r2SCAN+rVV10 with HSE06 band edges run on TaAs (101) contact on LaYO3 (001) (remark: this method failed a lab check: a barrier's change between two metals on one substrate) finished: Schottky barrier height for electrons = 2.57 eV, Schottky barrier height for holes = 3.78 eV
r2SCAN+rVV10 run on Zr (0001) grown on PtCoO2 (0001) finished: work per unit area to separate the interface into two free surfaces = 7.14 J/m², d_min (film–substrate) = 2.50 Å, work function of Zr minus that of PtCoO2 = -0.886 eV
r2SCAN+rVV10 run on thorium monotelluride in Pm-3m finished: shear elastic modulus = 57 GPa, Young's modulus of elasticity = 142 GPa
r2SCAN+rVV10 with HSE06 band edges run on AgYTe2 (001) with a ferroelectric orthorhombic HfO2 (100) overlayer finished: hole barrier from HfO2 into AgYTe2 = -3.94 eV, electron barrier from AgYTe2 into HfO2 = 0.661 eV
r2SCAN+rVV10 run on rhombohedral Ga2O3 (0001) grown on InP (111)A, coincidence cell 2 finished: work per unit area to separate the interface into two free surfaces = 1.62 J/m², d_min (film–substrate) = 1.58 Å, interface dipole barrier = -2.28 eV
r²SCAN run on Ta5Ga2Si in I4/mcm finished: volume = 16.3 Å³ per atom
r2SCAN+rVV10 with HSE06 band edges run on Pnma SrH2(100) on F-43m CuBr(110) finished: hole barrier from SrH2 into CuBr = -0.445 eV, electron barrier from CuBr into SrH2 = 1.58 eV
r2SCAN+rVV10 with HSE06 band edges run on Pnma Sb2S3(100) on F-43m ZnSe(110) finished: hole barrier from Sb2S3 into ZnSe = -0.595 eV, electron barrier from ZnSe into Sb2S3 = -1.15 eV
r2SCAN+rVV10 run on Mo2N (001) grown on Mg2NF (001) finished: d_min (film–substrate) = 2.27 Å, interface dipole barrier = 1.78 eV
r2SCAN+rVV10 run on Rh (111)/Ca-terminated CaSnO3 (010) interface (remark: this method failed a lab check: a work of adhesion's change between two substrates) finished: reversible work per unit area to separate the interface into two free surfaces = 1.25 J/m², work of adhesion W_ad (at most 2γ_metal) = 1.25 J/m², θ_c = 122 deg
r2SCAN+rVV10 run on Cmc21 Ge2ON2(010) on R-3c IrF3(10-11), fit 2 finished: work per unit area to separate the interface into two free surfaces = 1.76 J/m², d_min (film–substrate) = 1.89 Å, interface dipole barrier = -0.887 eV
r2SCAN+rVV10 run on Au (111) grown on CaMg2As2 (10-11), coincidence cell 3 finished: d_min (film–substrate) = 2.57 Å, interface dipole barrier = 1.97 eV
DD-r2SCANH with spin-orbit coupling run on SrCa2O3 in P-3m1 finished: DD-r2SCANH minimum direct gap minus fundamental gap = 0.31 eV
r2SCAN+rVV10 run on ScPtSb (110) grown on BP (110) finished: work per unit area to separate the interface into two free surfaces = 1.89 J/m², d_min (film–substrate) = 2.30 Å, interface dipole barrier = -1.20 eV
r2SCAN+rVV10 run on Ir3Si (101) grown on Mg (10-10) finished: work per unit area to separate the interface into two free surfaces = 3.42 J/m², d_min (film–substrate) = 2.51 Å, work function of Ir3Si minus that of Mg = 1.51 eV
r2SCAN+rVV10 run on ScB2 (0001) grown on Sr2B2O5 (001), coincidence cell 3 (remark: this method failed a lab check: work of separation) finished: work per unit area to separate the interface into two free surfaces = 1.12 J/m²
r2SCAN+rVV10 with HSE06 band edges run on monoclinic MoO2 (10-1) contact on Sr3P4 (010) (remark: this method failed a lab check: a barrier's change between two metals on one substrate) finished: Schottky barrier height for electrons = 1.09 eV, Schottky barrier height for holes = 0.412 eV
r2SCAN+rVV10 run on MgO (100) grown on PtGeSe (010) finished: work per unit area to separate the interface into two free surfaces = 0.431 J/m², d_min (film–substrate) = 2.91 Å, interface dipole barrier = -0.300 eV
r2SCAN+rVV10 run on HoMg (100) grown on AlGaN2 (010) [wurtzite (10-10)], coincidence cell 4 finished: d_min (film–substrate) = 2.17 Å, interface dipole barrier = -1.26 eV
r2SCAN+rVV10 with HSE06 band edges run on PtSeS on WSeTe (remark: unreliable, as it has next to no gap) finished: electron barrier from WSeTe into PtSeS = -1.22 eV
HSE06 + SOC run on interface of CdSe with ZnTe, pseudomorphic on ZnTe(001) finished: electron barrier from CdSe into ZnTe = 1.38 eV, hole barrier from CdSe into ZnTe = -0.768 eV, calculated energy gap of CdSe = 1.38 eV, calculated energy gap of ZnTe = 1.99 eV; vs lab value: the interface of ZnTe with CdSe (zincblende): conduction band offset = 1.22 eV (in size, film, type II alignment, x-ray photoelectron spectroscopy), valence band offset = 0.64 eV (in size, film, type II alignment, x-ray photoelectron spectroscopy)
r2SCAN with HSE06 band edges run on Ge (001) contacted by Hf finished: Schottky barrier height for electrons = 0.351 eV, Schottky barrier height for holes = 0.302 eV; vs lab value: Hf on Ge: Schottky barrier for electrons = 0.64 eV (300 K, n-type, highest reported value)
r2SCAN+rVV10 with HSE06 band edges run on Ba2ZnN2 (001) with a ThO2 (110) overlayer, coincidence cell 3 finished: hole barrier from ThO2 into Ba2ZnN2 = -2.58 eV, electron barrier from Ba2ZnN2 into ThO2 = 2.26 eV
r2SCAN+rVV10 run on Ti (0001) grown on BiAlO3 (11-20) (remark: this method failed a lab check: work of separation) finished: work per unit area to separate the interface into two free surfaces = 4.60 J/m²
r2SCAN+rVV10 run on P63/mmc C(0001) on P4mm BaTiO3(100) (remark: this method failed a lab check: work of separation) finished: work per unit area to separate the interface into two free surfaces = 0.433 J/m²
r2SCAN+rVV10 with HSE06 band edges run on VNi3 (112) contact on cubic GaN (110) (remark: this method failed a lab check: a barrier's change between two metals on one substrate) finished: Schottky barrier height for electrons = 0.720 eV, Schottky barrier height for holes = 2.28 eV
r2SCAN+rVV10 with HSE06 band edges run on AlB2-type YSi2 (11-20) contact on InN (10-10) (remark: this method failed a lab check: a barrier's change between two metals on one substrate) finished: Schottky barrier height for electrons = -0.728 eV, Schottky barrier height for holes = 1.41 eV
r2SCAN+rVV10 run on monolayer WSe2 on NiAl(110) finished: unrelaxed work of adhesion = 0.595 J/m², interlayer spacing at the contact = 2.57 Å, contact work function = 4.89 eV, change in E_vac after adding the 2D layer = -0.678 eV
r2SCAN+rVV10 run on KInTe2 (110) grown on TiS2 (0001) finished: work per unit area to separate the interface into two free surfaces = 0.318 J/m², d_min (film–substrate) = 3.06 Å, interface dipole barrier = -2.40 eV
r2SCAN+rVV10 run on MgPd (100) grown on hexagonal CdS (11-20) (remark: this method failed a lab check: work of separation) finished: work per unit area to separate the interface into two free surfaces = 1.42 J/m²
r2SCAN+rVV10 run on NiSi2 (110) grown on PbSe (110) (remark: this method failed a lab check: work of separation) finished: work per unit area to separate the interface into two free surfaces = 0.801 J/m²
HSE06 + SOC run on interface of MgS with ZnSe, pseudomorphic on MgS(110) finished: electron barrier from MgS into ZnSe = -0.594 eV, hole barrier from MgS into ZnSe = -1.62 eV, calculated energy gap of MgS = 4.54 eV, calculated energy gap of ZnSe = 2.32 eV